formula & symmetry & method & remark & directional harmonic mean hole mass ⟨1/mh*⟩⁻¹ [m_0] \\
\hline
CsKAgSb & Ama2 & vdW-DF3-opt2 & doubtful & 2.567 \\
RbTaSBr4 & C2 & optB88-vdW & doubtful & 1.779 \\